F-covered Al(111) at a coverage of 3.6 F atoms/nm², starting from the clean surface, 0.83 nm² cell by r2SCAN+rVV10 (remark: a rebuilt layer, which a real surface needn't reach) => average F–Al distance for added F with 2 bonded Al neighbours 1.838 Å